Computed values

With r²SCAN+rVV10, we obtain for tricarbonyl(trimethylenemethane)ruthenium adsorbed on a full inhibitor layer of (dimethylamino)trimethylsilane (bound by SiMe3(NMe2) → SiC3H9* + C2H6N*; 1.1 per nm²), less one molecule per cell, on Mo(110) surface covered by half a monolayer of oxygen on triply coordinated sites in a (2×1) pattern (1.82 nm² cell) a shortest distance from the molecule's C to the surface's Mo of 3.27 Å, a height of the precursor's Ru above the undisturbed layer's top heavy atom of 1.3 Å and a net Bader charge of the adsorbed molecule of 0.01 e.
With transition-state theory on rev-vdW-DF2//r²SCAN+rVV10, we obtain for the reaction Mo(NtBu)2(NMe2)2 → Mo(NtBu)2(NMe2)* + NMe2* (Mo(NtBu)2(NMe2)2 = bis(tert-butylimido)bis(dimethylamido)molybdenum) on OH-terminated disordered RuO2 layer on Ru(0001) at 3.8 OH/nm², modelling native ruthenium oxide (1.57 nm² cell, gas at 10 Pa) (remark: this method missed its lab check on sticking probabilities; a structure isn't fully relaxed; includes a change of the surface's moments; its electronic state is in doubt; one patch of a glass that a learned potential made; the product can fall back, so it assumes a further step that takes 1 s; with estimated vibrations) a log10 of the net rate per site in s⁻¹, ignoring competing reactions (150 °C) of -9.6, a log10 of the net rate per site in s⁻¹, ignoring competing reactions (250 °C) of -5.5, a log10 of the net rate per site in s⁻¹, ignoring competing reactions (350 °C) of -4.3 and a log10 of the net rate per site in s⁻¹, ignoring competing reactions (450 °C) of -5.4.
With transition-state theory on r²SCAN+rVV10, we obtain for the reaction [C6H5N]H* + AlEt3 → [C6H5N]AlEt2* + C2H6 (AlEt3 = triethylaluminium) at a full inhibitor layer of aniline (bound by aniline → C6H6N* + ½ H2; 2.7 per nm²) on bare (110) face of tungsten (1.48 nm² cell, gas at 10 Pa) (remark: not checked against measurements; with estimated vibrations) a log10 of the net rate per site in s⁻¹, ignoring competing reactions (150 °C) of -0.2, a log10 of the net rate per site in s⁻¹, ignoring competing reactions (250 °C) of 0.3 and a log10 of the net rate per site in s⁻¹, ignoring competing reactions (350 °C) of -0.3.
With transition-state theory on rev-vdW-DF2//r²SCAN+rVV10, we obtain for (cyclopentadienyl)tris(dimethylamido)hafnium adsorbed on Si(100)-(2×1) with one Si–OH and one Si–H per dimer and all Si–OH sites along the same edge of the row (1.18 nm² cell) (remark: not checked against measurements) a log10 of the rate constant of molecular desorption in s⁻¹ (150 °C) of 11.3.
With transition-state theory on optB88-vdW//r²SCAN+rVV10, we obtain for the reaction MoCl5 → MoCl4* + Cl* at a full inhibitor layer of aniline (bound by aniline + OH* → C6H6N* + H2O; 4.9 per nm²), less one molecule per cell, on hydroxylated w-ZnO(0001) with 5.6 bridging OH nm⁻² (1.44 nm² cell, gas at 10 Pa) (remark: not checked against measurements; from a constrained structure, not a true saddle; in the adsorbed product the ligand only bridges to the surface; other bonds change too; the adsorbed precursor is ionized, so this holds only at about one per cell; the inhibitors move aside, over an unknown barrier; the polar slab has an unscreened field; the product can fall back, so it assumes a further step that takes 1 s; the top may be a constrained point on the way into the layer; the top of the way in, as none of the reaction's own was located; with estimated vibrations) a log10 of the net rate per site in s⁻¹, ignoring competing reactions (250 °C) of -5.8, a log10 of the net rate per site in s⁻¹, ignoring competing reactions (400 °C) of -7.8 and a log10 of the net rate per site in s⁻¹, ignoring competing reactions (550 °C) of -9.0.
Calculations on the reaction HfCl4 → HfCl3* + Cl* at a full inhibitor layer of butanethiol (bound by BuSH → C4H9S* + ½ H2; 5.7 per nm²), less one molecule per cell, on Ru(0001) + (2×2)-O_hcp at θ = 1/4 (1.76 nm² cell) with rev-vdW-DF2//r²SCAN+rVV10 (remark: not checked against measurements; from a constrained structure, not a true saddle; the inhibitors move aside, over an unknown barrier; the reference layer relaxed to a lower form; the top may be a constrained point on the way into the layer) yield a transition-state energy (relative to the separated reactants) of 0.54 eV and a shift of the transition-state energy by the inhibitor (inhibited less uninhibited surface, each at its best site) of 2.44 eV.
With transition-state theory on HSE06-D3(BJ)//r²SCAN+rVV10, we obtain for the reaction O-H* + Ru(EtCp)2 → O-Ru(EtCp)* + EtCpH (Ru(EtCp)2 = bis(ethylcyclopentadienyl)ruthenium) at a full inhibitor layer of (dimethylamino)dimethyl(octyl)silane (bound by SiMe2(nOct)(NMe2) + H* → SiC10H23* + C2H7N; 2.8 per nm²) on a-SiO2 with a surface OH coverage of 4.1 per nm² (1.45 nm² cell, gas at 10 Pa) (remark: not checked against measurements; from a constrained structure, not a true saddle; one patch of a glass that a learned potential made; the slab has a lower form; with estimated vibrations) a log10 of the rate constant of the reaction from the adsorbed state in s⁻¹ (250 °C) of -66.6.
With optB88-vdW//r²SCAN+rVV10, we obtain for the reaction Ru(chd)(CO)3 → Ru(chd)(CO)2* + CO* (Ru(chd)(CO)3 = tricarbonyl(1,3-cyclohexadiene)ruthenium) at a full inhibitor layer of acetylacetone (enol) (bound by Hacac → C5H7O2* + ½ H2; 2.7 per nm²), less one molecule per cell, on bare (111) face of copper (1.48 nm² cell) (remark: not checked against measurements; the inhibitors move aside, over an unknown barrier) a transition-state energy (relative to the separated reactants) of -0.41 eV, an activation barrier (from the adsorbed state) of 0.66 eV, a shift of the transition-state energy by the inhibitor (inhibited less uninhibited surface, each at its best site) of 0.08 eV and a reaction energy (from the separated reactants to the adsorbed products) of -1.19 eV.
Calculations on the reaction O-H* + Hf(OiPr)4 → O-Hf(OiPr)3* + iPrOH (Hf(OiPr)4 = tetraisopropoxohafnium) on TiN(111), with a full layer of O in the places of the next N, and H on one O in three (1.62 nm² cell, gas at 10 Pa) with transition-state theory on rev-vdW-DF2//r²SCAN+rVV10 (remark: not checked against measurements) yield a Arrhenius activation energy of desorption of the gaseous product (250 °C) of 1.17 eV and a log10 of the rate constant of desorption of the gaseous product in s⁻¹ (250 °C) of 7.8.
With transition-state theory on ωB97M-V//r²SCAN+rVV10, we obtain for the reaction O-H* + Ge2H6 → O-GeH3* + GeH4 on a-HfO2 with a surface OH coverage of 6.7 per nm² (1.19 nm² cell, gas at 10 Pa) (remark: not checked against measurements; one patch of a glass that a learned potential made) a Arrhenius activation energy of desorption of the gaseous product (250 °C) of 0.39 eV and a log10 of the rate constant of desorption of the gaseous product in s⁻¹ (250 °C) of 10.3.
Calculations on H2 adsorbed on AlN(0001), with NH2 on three in four of the top Al atoms and NH3 on the rest, carrying the product of N-H* + MoO2(acac)2 → N-MoO(OH)(acac)2* (1.00 nm² cell) with r²SCAN+rVV10 (remark: the polar slab has an unscreened field; the precursor's own reaction is doubtful; the reference surface relaxed to a lower form) yield a change in the cell's dipole moment on adsorption (positive if its positive end points outward) of 0.00 e Å, a zero-point correction to the adsorption energy of 0.07 eV and a harmonic entropy of adsorption (250 °C, 1 bar) of -83 J/(mol K).
With transition-state theory on r²SCAN+rVV10 (no better than guessing on published processes), we obtain for the initial uptake of Co(CO)3(NO) with no inhibitor on clean Cu(111) vs. amorphous SiO2 with 4.1 OH/nm² (precursor at 10 Pa) (remark: this method missed its lab check on sticking probabilities; first steps on ideal surfaces, not a film's selectivity; one patch of a glass that a learned potential made; the limits are for a further step that takes 1 s or no time; the slab has a lower form; this approach missed its lab check on selectivity) a lower limit of log10 of the uptake rate on Cu(111) over that on SiO2 (250 °C) of 11.2, a lower limit of log10 of the uptake rate on Cu(111) over that on SiO2 (350 °C) of 8.7, a upper limit of log10 of the uptake rate on Cu(111) over that on SiO2 (250 °C) of 12.6 and a upper limit of log10 of the uptake rate on Cu(111) over that on SiO2 (350 °C) of 11.0.
With transition-state theory on rev-vdW-DF2//r²SCAN+rVV10, we obtain for the reaction CoCp(CO)2 → Co(CO)2* + C5H5* (CoCp(CO)2 = dicarbonyl(cyclopentadienyl)cobalt) at a full inhibitor layer of acetylacetone (enol) (bound by Hacac → C5H7O2* + ½ H2; 2.7 per nm²) on bare (0001) face of cobalt (1.47 nm² cell, gas at 10 Pa) (remark: not checked against measurements; a higher saddle may lie on the way; an unconfirmed saddle; the inhibitors move aside, over an unknown barrier; with estimated vibrations) a log10 of the rate constant of the reaction from the adsorbed state in s⁻¹ (250 °C) of -10.9.
Calculations on the reaction RuEt(CO)2* + H2 → RuH(CO)2* + C2H6 on hydroxylated monoclinic ZrO2(-111), with 4.5 bridging OH per nm², carrying the product of O-H* + RuCpEt(CO)2 → O-RuEt(CO)2* + CpH (1.33 nm² cell, gas at 10 Pa) with transition-state theory on ωB97M-V//r²SCAN+rVV10 (remark: not checked against measurements; a higher saddle may lie on the way; the reference surface relaxed to a lower form) yield a log10 of the net rate per site in s⁻¹, ignoring competing reactions (150 °C) of -3.9, a log10 of the net rate per site in s⁻¹, ignoring competing reactions (250 °C) of -2.8, a log10 of the net rate per site in s⁻¹, ignoring competing reactions (350 °C) of -2.0 and a log10 of the net rate per site in s⁻¹, ignoring competing reactions (450 °C) of -1.4.
Calculations on H2 adsorbed on amorphous Al2O3 with 7.2 OH per nm², carrying the product of O-H* + Mo(PhEt)2 → O-Mo(PhEt)(PhEt·H)* (2.22 nm² cell, gas at 10 Pa) with transition-state theory on HSE06-D3(BJ)//r²SCAN+rVV10 (remark: not checked against measurements; one patch of a glass that a learned potential made; the slab has a lower form) yield a log10 of the equilibrium fractional coverage by the intact molecule, ignoring reactions (250 °C) of -7.3.
Calculations on the reaction O-H* + Hf(NMe2)4 → O-Hf(NMe2)3* + HNMe2 (Hf(NMe2)4 = tetrakis(dimethylamido)hafnium) on (0001) facet of hexagonal La2O3 bearing 10.0 hydroxyl (OH) groups per square nanometer (1.20 nm² cell) with HSE06-D3(BJ)//r²SCAN+rVV10 (remark: r2SCAN+rVV10 missed its lab check on barriers; a lower path may exist; includes a rearrangement of the surface; other bonds change too; the slab has a lower form; the surface has many forms, and lower ones may exist) yield an activation barrier (from the adsorbed state) of 0.32 eV.